formula  symmetry  case  theory  remark  result
CaIrInSn  Cmc2_1, #36  under an applied pressure of 2 GPa  DFT-PBEsol  -  elastic Debye temperature θD 259.6 K
BaHfAs2O8  P-3m1, #164  -  optPBE-vdW  -  formation energy per atom -2.4 eV/atom
Ni2AuCuN  P4/mmm, #123  -  DFT-PBEsol  -  formation energy per atom -0.1 eV/atom
BaAg2Si  R3m, #160  -  MACE-MPA-0 (machine-learned potential)  -  C44 9.84 GPa; ν (Hill average) 0.362; isotropic aggregate VP 3.107 km/s; vt (polycrystal) 1.443 km/s; elastic Debye temperature θD 162.4 K
MgV5O12  C2, #5  -2% axial strain in the [100] direction  MACE-MPA-0 (machine-learned potential)  -  elastic strain energy 0.979 meV per atom; stress along the uniaxial loading direction (positive for tension) -1.119 GPa
Ta2Co3Al3  P4mm, #99  -  GAM  -  formation energy per atom -0.1 eV/atom
Co4Ni  Immm, #71  biaxial ε∥ = -2%, (100) plane  DFT-PBEsol  doubtful  elastic strain energy 12.91 meV per atom
LiHoO2  R-3m, #166  -  SevenNet-0 (machine-learned potential)  -  formation energy per atom -2.9 eV/atom